Computed values

r2SCAN predicts that ScPt₃Ga₂ (space group No. 194) has a position of the reflectivity dip of 520 nm and a reflectance R(λ_dip) of 36 %. r2SCAN predicts that Pd₇Pt₂ (space group No. 162) has a mean Bader charge on palladium atoms of 0.04 e and a mean Bader charge on platinum atoms of -0.15 e. r2SCAN+U gives CaTiV(PO₄)₃ (space group No. 9) a heat of formation of -2.86 eV per atom. r2SCAN predicts that WNi₂Ru (space group No. 123) has a Fermi-level DOS including spin-orbit effects of 0.63 per eV per atom and a cohesion energy calculated with SO coupling of 5.71 eV per atom. r2SCAN+rVV10 predicts that AgGe₅Te₆ (space group No. 12) has a zz component of the Ag electric-field-gradient tensor in its principal axis system of -1.19 ×10²¹ V/m² and an EFG asymmetry parameter η at the Ag site of 0.12. r2SCAN predicts that Sn(PO₄)(OH) (space group No. 2) has a first-neighbor distance r(H–O) of 0.98 Å, a first-neighbor distance r(P–O) of 1.53 Å and a first-neighbor distance r(Sn–O) of 2.02 Å. r2SCAN+rVV10 predicts that RbTiCl5 (space group Imm2) has a first-neighbor distance r(Ti–Cl) of 2.21 Å and a first-neighbor distance r(Rb–Cl) of 3.24 Å. r2SCAN gives Y₂Au₅Zn₅ (space group No. 47) a color coordinate L* of 78, a CIELAB red-green coordinate a* of 8, a b* coordinate in CIELAB colour space of 14 and a chroma in the CIE L*a*b* colour space of 16. r2SCAN gives Hf3TiBi2P2 (space group P3m1) (remark: metallic, and in good metals electrons carry most of the heat) a Pugh's ductility index (B/G) of 1.71, a longitudinal sound velocity of 4.41 km s⁻¹, a v_t of 2.53 km s⁻¹, a Debye velocity of 2.81 km s⁻¹, a Debye temperature θ_D of 305 K and a minimum lattice thermal conductivity κ_min of 0.70 W m⁻¹ K⁻¹. r2SCAN shifted to the HSE06 gap with spin–orbit coupling gives NaNpTiO₆ (space group No. 163) an E_onset (direct absorption, α = 1/μm) of 2.82 eV, a calculated absorption onset energy minus bandgap of 0.06 eV, an E_onset (direct absorption, α = 10/μm) of 3.83 eV, a direct contribution to the absorption coefficient at 589 nm of 0.00 per μm and an ideal solar cell efficiency η (thickness L = 0.5 μm, direct absorption) of 6.3 %. r2SCAN+rVV10 gives C₁₂H₁₉O₄P (space group No. 4) a hull distance of 85 meV/atom, a cohesive energy per atom of 4.64 eV per atom and a density ρ of 1.33 g/cm3. r2SCAN predicts that LaCr₂B₆ (space group No. 71) has a magnetization M of 0.00 Bohr magnetons per atom. r2SCAN gives LaFeBC (space group No. 129) a zz component of the B electric-field-gradient tensor in its principal axis system of -1.84 ×10²¹ V/m², an EFG asymmetry parameter η at the B site of 0.00, a magnitude of e²qQ/h at the B site of 1.80 MHz, a highest zero-field quadrupole resonance frequency of the B nuclei of 0.902 MHz, a zz component of the C electric-field-gradient tensor in its principal axis system of -2.40 ×10²¹ V/m² and an EFG asymmetry parameter η at the C site of 0.00. r2SCAN+U predicts that BiMo₂F₁₁ (space group No. 72) has an effective hole mass parallel to b of 3.8 m0 and a m*_h,∥c of 7.2 m0. r2SCAN gives Ga₃Ge (space group No. 194) a calculated bandgap energy of 0.00 eV. r2SCAN predicts that NbNiRuRh (space group No. 47) has a mean Bader charge on niobium atoms of 1.39 e, a mean Bader charge on nickel atoms of -0.23 e, a mean Bader charge on ruthenium atoms of -0.48 e and a mean Bader charge on rhodium atoms of -0.67 e. r2SCAN+U predicts that AcCrO₄ (space group No. 141) has a largest sphere-integrated spin magnetic moment of 0.76 μ_B. HSE06 predicts that SrB2O(OH)6·2H2O (space group P-1) has a calculated bandgap energy of 7.10 eV. r2SCAN gives Ca₃TiNb₃N₈ (space group No. 166) a heat of formation of -1.37 eV per atom. r2SCAN+rVV10 shifted to the HSE06 gap gives C12H7Cl2NO6 (space group Pc) a long-wavelength index of refraction of 1.85, an electronic part of the relative permittivity (ε_el) of 3.44, a n(589 nm) of 1.97, a birefringence in the long-wavelength limit of 0.497, a birefringence at 589 nm of 0.662 and an E_onset (direct absorption, α = 1/μm) of 2.34 eV. r2SCAN+U predicts that Rb2MnP4O12 (space group P21/c) has a calculated bandgap energy of 4.56 eV. r2SCAN+U predicts that CsSrUBr₆ (space group No. 163) has a magnitude of the U spin magnetic moment with spin-orbit coupling of 2.68 μ_B and a net spin magnetisation including spin-orbit coupling of 2.90 μB per formula unit. r2SCAN predicts that HfPd₅ (space group No. 12) has a color coordinate L* of 79, a CIELAB red-green coordinate a* of 1, a b* coordinate in CIELAB colour space of -2 and a chroma in the CIE L*a*b* colour space of 2. r2SCAN gives Y₂TiIr₄Si₃ (space group No. 115) a Fermi-level DOS including spin-orbit effects of 0.45 per eV per atom and a cohesion energy calculated with SO coupling of 6.36 eV per atom. r2SCAN+U gives BaCuBe₂F₈ (space group No. 12) an opposite-spin valence band edge below the VBM of 0.58 eV and an energy of the other spin channel's band edge above the conduction band minimum of 3.20 eV. r2SCAN gives Na2BiAtO6 (space group P21/c) a mean Bader charge on sodium atoms of 0.88 e, a mean Bader charge on bismuth atoms of 2.60 e, a mean Bader charge on astatine atoms of 2.85 e and a mean Bader charge on oxygen atoms of -1.20 e. r2SCAN gives Lu(SeO₃)F (space group No. 11) (remark: elastically unstable) an elastic modulus c44 of 19.2 GPa, an elastic modulus c55 of 12.8 GPa, an elastic modulus c66 of 6.4 GPa, an elastic modulus c15 of 3.1 GPa, an elastic modulus c25 of -6.9 GPa and an elastic modulus c35 of -26.6 GPa. r2SCAN+U gives Y2MgMnO6 (space group P21/c) a hole effective mass at 9° from the c* axis of 2.0 m0, an effective hole mass parallel to b of 9.4 m0 and a hole mass 9° off the a-axis of 10 m0. r2SCAN predicts that Na₂CrPuSe₄ (space group No. 10) has a magnetic moment at the Cr site of 3.18 μ_B and a magnetic moment at the Pu site of 4.74 μ_B. r2SCAN predicts that KCoAu₃(CN)₆ (space group No. 149) has a per-atom electron population of the occupied K(3p) states of 6.0, a mean energy of the filled potassium 3p states measured from the valence band edge of -12.76 eV, a per-atom electron population of the occupied Co(3d) states of 7.2, a mean energy of the filled cobalt 3d states measured from the valence band edge of -2.02 eV, a per-atom electron population of the occupied Au(5d) states of 9.5 and a mean energy of the filled gold 5d states measured from the valence band edge of -2.97 eV. r2SCAN gives LaCuMg₂Se₄ (space group No. 63) an electron effective mass m* of 0.45 m0. r2SCAN predicts that HfTiV₂Ge₂ (space group No. 107) has a slope of ln(magnetic moment) vs. ln(volume) of 6.06 and a bulk modulus B of 139 GPa.